Calculated properties

compound & functional & result \\
\hline
Σ11(332) grain boundary in molybdenum with sulfur replacing the host atoms at the most spacious and most crowded sites & r2SCAN & segregation energy per defect -1.84 eV; excess volume 1.54 Å; specific resistance 1.759 fΩ m² \\
Sb_Si in the film at the a-Ti$_{0.50}$Si$_{0.50}$/Si interface (wide sample 6, site 22, coordination: 5 Ti, 2 Si) & r2SCAN (our DFT code, on VASP's structure, spin orbit: False) & segregation energy from the bulk -0.45 eV; shift of the electron barrier -0.019 eV \\
Si⁰ → Si²⁺ → O hop of As in Si(110)/SiO$_{2}$ interface model E (entry 30, d_Si-Si = 2.35 Å, θ_Si-O-Si = 138°, strain ε = +1.0%) & HSE06 & migration barrier 1.20 eV \\
As diffusion along Si²⁺-NH-Si⁴⁺ (NH replacing O) at a rough Si(001)/SiO$_{2}$ interface (across 6, Si-O-Si angle 132°) & r2SCAN (CP2K, on a learned potential's structure, mesh: 2, spin orbit: False) & migration barrier 1.80 eV \\
a Σ11(113) grain boundary in Cu with its tight atom taken out, in a 2-fold cell & r2SCAN (CP2K, on a learned potential's structure, mesh ang: 28, transmission mesh ang: 130) & specific resistance 0.215 fΩ m² \\
Si hopping along Si⁰-Ge(for Si³⁺)-CH2(for O) at a Si(110)/SiO2 interface, model G (entry 7: Si-Si 2.42 Å, Si-O-Si 128°) at +4.0% strain & HSE06 & energy change in the hop -0.220 eV \\
Σ5(310) boundary of tungsten with its compressed atomic site left vacant & r2SCAN & segregation energy per defect -3.45 eV; excess volume 0.327 Å \\
Σ7(123) molybdenum grain boundary with co-segregated interstitial oxygen (site 1) and interstitial carbon (site 3) & LDA (CP2K, on a learned potential's structure, mesh ang: 28, transmission mesh ang: 130) & specific resistance 1.580 fΩ m² \\
P-doped a-Ti$_{0.50}$(Si,Ge)0.50/Si$_{0.5}$Ge$_{0.5}$ contact (sample 22, dopant on Ge site 3 in plane 4, with 2 Ge and 2 Si neighbors) & HSE06+SOC & segregation energy from the bulk -0.37 eV; shift of the electron barrier -0.660 eV \\
(10$\bar{1}$1) grain-boundary interface in ruthenium & r2SCAN & boundary energy 0.571 J/m²; excess volume 0.0591 Å; specific resistance 0.286 fΩ m² \\
a Σ7(123) grain boundary in Mo & r2SCAN (our DFT code, on a learned potential's structure, mesh ang: 45) & boundary energy 2.094 J/m² \\
a Σ9(114) grain boundary in Mo with O in hole 1 and C in hole 3 and S for its tight atom & r2SCAN & excess volume 1.32 Å; specific resistance 1.848 fΩ m² \\
nickel (111) surface with adsorbed O from an O$_{2}$ exposure of 200 × 10⁻⁶ Torr·s at 250 K & kinetic Monte Carlo on r2SCAN (VASP) & oxygen coverage 0.43 ML \\
O$_{2}$ on V(110) precovered with 1/4 ML O & the mean of r2SCAN and BEEF-vdW & O2 dissociation barrier 0.00 eV; O2 dissociative adsorption energy -9.79 eV; work function before O2 arrives 4.77 eV \\
O on Co–Ni–Co(0001) under +2% strain & RPA (GPAW) & O adsorption energy at 1/4 ML -2.21 eV; O adsorption energy from 1/4 to 1/2 ML -1.69 eV \\
Si⁰–Si²⁺–O migration pathway for carbon at the interface of (001)-oriented silicon with SiO$_{2}$ (model B, entry 38: Si–Si = 2.33 Å, Si–O–Si = 147°) & HSE06 (CP2K, on a learned potential's structure, auxiliary basis: admm-tz2p, mesh: 2, mesh basis: TZV2P) & migration barrier 2.80 eV \\
O$_{2}$ on Rh(111) precovered with 3/4 ML O & the mean of r2SCAN and BEEF-vdW & O2 dissociation barrier 1.37 eV; O2 dissociative adsorption energy -1.12 eV; work function before O2 arrives 6.73 eV \\
C for Ge in plane 3 (site 5, with 2 Ge and 2 Si as neighbours) at a contact of amorphous Ti0.50(Si,Ge)0.50 on Si0.5Ge0.5, wide sample 9 & r2SCAN & volume added by the dopant -16.3 Å³; energy left once the dopant is taken out 0.00044 eV; volume change left once the dopant is taken out, in size 0.082 Å³ \\
O$_{2}$ with 1/4 ML coadsorbed O on a single-layer Ru film on Re(0001) & BEEF-vdW (VASP, free layers: 2, k points: 12, layers: 4, spin orbit: False) & O2 dissociation barrier 0.00 eV; O2 dissociative adsorption energy -3.79 eV; work function before O2 arrives 5.16 eV \\
F hopping along Si²⁺-O-Si³⁺ at a Si(110)/SiO2 interface, model C (across 8: Si-O-Si 135°) with charge -1 & PET-MAD (a learned potential) & migration barrier 1.61 eV \\
substitutional tin impurity at the Si$_{0.5}$Ge$_{0.5}$/amorphous Ti$_{0.33}$(Si,Ge)0.67 junction (sample 4, atomic plane 2, germanium site 4, adjacent to 1 titanium, 3 germanium and 1 silicon atoms) & HSE06+SOC & segregation energy from the bulk 0.03 eV; shift of the electron barrier 0.000 eV \\
Mo Σ5(210) GB with interstitial O (site 1), interstitial S (site 2) and a vacancy (expanded site) in a 2× supercell & r2SCAN (VASP, on a learned potential's structure, coarse mesh, cutoff ev: 450, semicore: True) & segregation energy per defect -2.06 eV \\
In-on-Si substitution with 6 Ti and 2 Si neighbours in the film of the a-Ti$_{0.50}$Si$_{0.50}$-on-Si contact (site 1, sample 11) & HSE06+SOC & segregation energy from the bulk -0.82 eV; shift of the electron barrier 0.031 eV \\
O$_{2}$ on Ta(110) precovered with 1/2 ML O & BEEF-vdW (VASP, free layers: 2, k points: 12, layers: 4) & O2 dissociation barrier 0.00 eV; O2 dissociative adsorption energy -8.14 eV; work function before O2 arrives 5.09 eV \\
As substituting for Si in atomic plane 5 of the interface between amorphous Ni$_{0.50}$(Si,Ge)0.50 and Si$_{0.5}$Ge$_{0.5}$ (site 2, coordinated by 3 Ge and 1 Si, sample 4) & HSE06+SOC & segregation energy from the bulk -0.73 eV; shift of the electron barrier -1.065 eV \\
B substituting for Si in plane 1 (site 1, 4 Si neighbors) at the a-Ni$_{0.50}$Si$_{0.50}$/Si interface, sample 3 & r2SCAN (our DFT code, unrelaxed, k points: 3) & segregation energy from the bulk -0.11 eV; shift of the electron barrier 0.166 eV \\
Σ9(221) Cu with O_i at GB site 1 & r2SCAN & excess volume 0.449 Å; specific resistance 0.825 fΩ m² \\
σ-bond insertion of GeH$_{2}$ into H$_{3}$Si–F & CCSD(T) at the basis limit & insertion barrier 51.84 kJ/mol; reaction energy -81.97 kJ/mol \\
O$_{2}$ on Zr(0001) precovered with 1/2 ML O & HSE06 (our DFT code) & O2 dissociation barrier 0.00 eV; O2 dissociative adsorption energy -11.12 eV; work function before O2 arrives 4.05 eV \\
Se_Si in the film at the a-Ti$_{0.50}$Si$_{0.50}$/Si interface (wide sample 9, site 8, coordination: 5 Ti, 3 Si) & r2SCAN & volume added by the dopant 10.1 Å³; energy left once the dopant is taken out 0.32 eV; volume change left once the dopant is taken out, in size 3.3 Å³ \\
Σ13(510) grain boundary in Cu with substitutional S at the loose site & r2SCAN (CP2K, on a learned potential's structure, mesh ang: 28, transmission mesh ang: 130) & specific resistance 0.556 fΩ m² \\
substitutional In at Ge site 15, coordinated by 5 Ti, 2 Ge and 2 Si, on the film side of the a-Ti$_{0.50}$(Si,Ge)0.50/Si$_{0.5}$Ge$_{0.5}$ interface (wide sample 4) & r2SCAN (VASP, unrelaxed, k points: 3, spin orbit: False) & segregation energy from the bulk -0.29 eV; shift of the electron barrier 0.003 eV \\